Computed values

| formula | symmetry | system | functional | remark | result |
|---|---|---|---|---|---|
| SiO2 on (001) silicon (model 3) | - | Si atom (bonded to 4 Si at 2.34 to 2.35 Å; 2.6 Å from the defect's centre; 8.8 Å into the Si from the interface) at interstitial H (charge -1; 8.9 Å into the Si from the interface) in a stack | r²SCAN ΔSCF on HSE06 geometries | atoms' shifts narrowly missed their lab check; one small model of the interface; the frozen core made Si's shifts 12% too large in test molecules | ΔBE(Si 2p) vs. the interior mean of defect-free Si -0.59 eV |
| diamond cubic elemental silicon | Fd-3m, cubic | pair made of substitutional carbon and substitutional nitrogen, charge -1, atom: Si with 1 N at 1.83 Å and 3 Si at 2.36 to 2.42 Å, 1.8 Å from the defect | HSE06 ΔSCF on r²SCAN geometries | such values missed their lab check; one k-point can split like atoms by about 0.3 eV; the frozen core may make Si's shifts 10 to 20% too large | binding-energy shift of the Si 2p photoemission peak from its position in the defect-free material 0.68 eV |
| SiO2/4H-SiC structure with polar interfaces | - | Si atom (bonded to 3 O at 1.62 to 1.69 Å and 1 C at 1.85 Å; 2.6 Å from the defect's centre; 0.9 Å into the amorphous SiO2 from the interface at the C face (000-1) of 4H-SiC) at an O vacancy (charge +2; 1.7 Å into the amorphous SiO2 from the interface at the C face (000-1) of 4H-SiC) in a stack | PBEsol ΔSCF on HSE06 geometries | atoms' shifts narrowly missed their lab check; one small model of the interface; the frozen core made Si's shifts 12% too large in test molecules | Si 2p chemical shift relative to the same atom in the absence of the defect 0.52 eV; initial-state contribution to the Si 2p core-level shift relative to the same atom without the defect 0.71 eV; final-state relaxation contribution to the Si 2p BE shift vs. the same atom with no defect -0.19 eV |